Calculations on the band of the antisymmetric C-H stretch of CH3 bonded to N (the lower in wavenumber of 2 such; 2 modes per cell) at the reacting site before the step (O)2Hf(NEtMe)2* + H2O → (O)2Hf(NEtMe)(OH)* + HNEtMe (earlier: Hf(NEtMe)4 binds at O-H and loses NEtMe as HNEtMe, then the grafted group loses NEtMe as HNEtMe to another O-H) on amorphous SiO₂ with a surface OH density of 4.1 nm⁻² (supercell cross-section 1.5 nm²) with DFT-PBEsol (remark: not checked against measurements; one small patch, and a learned potential made the glass) yield an IIR per cell (E ⊥ surface) of 4.0 km/mol.